compound & space group & system & method & remark & result \\
\hline
Mg$_{5}$In$_{6}$Ga & Immm & Cd$_{Mg}$ defect (site 3 of 3), 20% Cd doping & vdW-DF-cx & - & mean density of states in a window of roughly ±0.4 eV centred on E$_{F}$ 0.390 states/eV per atom \\
Co$_{2}$Pt$_{2}$Cu$_{5}$ & Imm2 & - & vdW-DF-C09 & - & mean density of states in a window of roughly ±0.4 eV centred on E$_{F}$ 0.849 states/eV per atom; spin polarisation near the Fermi level -61.06 %; maximum atom-resolved spin moment 1.762 Bohr magnetons \\
TaMoCuAl8 & Cm & neutral Cu-on-Al antisite (next to 7 Al, 3 Cu and 2 Mo), 33-atom cell & SG4 & doubtful: the average over energy may be far from the value at the Fermi level itself, and can even change the other way & mean density of states in a window of roughly ±0.4 eV centred on E$_{F}$ 0.277 states/eV per atom \\
Y8C3NSe4 & R-3m & - & hybrid DFT (HSE06) & - & mean density of states in a window of roughly ±0.4 eV centred on E$_{F}$ 0.142 states/eV per atom \\
LaIn$_{3}$Bi$_{2}$ & C2/c & - & r2SCAN+SOC & - & mean density of states in a window of roughly ±0.4 eV centred on E$_{F}$ 0.526 states/eV per atom \\
Ti$_{2}$MoAu & Fm$\bar{3}$m & neutral Va$_{Ti}$ defect, 32-site supercell & r2SCAN-L & - & mean density of states in a window of roughly ±0.4 eV centred on E$_{F}$ 0.797 states/eV per atom \\
La$_{2}$Ru$_{3}$Fe & R$\bar{3}$m & - & DFT (r2SCAN) & - & mean density of states in a window of roughly ±0.4 eV centred on E$_{F}$ 0.942 states/eV per atom; spin polarisation near the Fermi level -17.76 %; maximum atom-resolved spin moment 2.815 Bohr magnetons \\
Ag5Cu2 & I4/mmm & neutral Ag vacancy (site 3 of 3), 35-atom cell & vdW-DF-cx & - & mean density of states in a window of roughly ±0.4 eV centred on E$_{F}$ 0.271 states/eV per atom \\
Y2PdGa & Fm-3m & neutral Pd-on-Y antisite, 32-atom cell & DFT (PBEsol) & - & mean density of states in a window of roughly ±0.4 eV centred on E$_{F}$ 0.672 states/eV per atom \\
Mg$_{4}$NiZn & Fmmm & Cd$_{Mg}$ defect (site 2 of 2), site fraction 1/16 & GAM & - & mean density of states in a window of roughly ±0.4 eV centred on E$_{F}$ 0.411 states/eV per atom \\
MgAg5Ga6 & C2/m & neutral Mg-on-Ag antisite (next to 6 Ag and 6 Ga), 36-atom cell & AM05 & - & mean density of states in a window of roughly ±0.4 eV centred on E$_{F}$ 0.340 states/eV per atom \\
Pt7Ni2 & P-31m & Au substituting for Ni, 1 in 6 & DFT (PBEsol) & - & mean density of states in a window of roughly ±0.4 eV centred on E$_{F}$ 1.457 states/eV per atom; spin polarisation near the Fermi level -24.82 %; net spin magnetisation per cell 7.404 Bohr magnetons; maximum atom-resolved spin moment 0.849 Bohr magnetons \\